DFT results

We ran HSE06@PBE on ordered MgGe0.5Si0.5N2 (space group I-4) (P = 2.5 GPa) and found that its calculated minimum direct band gap is 4.882 eV.

We ran PBE+D3(BJ) on beta-Ga2O3 (+4.5% isotropic strain within the (001) plane) and found that its calculated minimum direct band gap is 1.269 eV. In the lab, unstrained Ga2O3 (β, C2/m) shows a smallest direct gap of 4.9 eV (ARPES).

We ran HSEsol on Sn3SiO8 (space group Pmmm) (-2% biaxial strain in the (010) plane) and found that its calculated minimum direct band gap is 2.900 eV.

When ordered LiTa0.5Nb0.5O3 (space group R3) is calculated with HSE06@PBE, the calculated minimum direct band gap is 6.066 eV.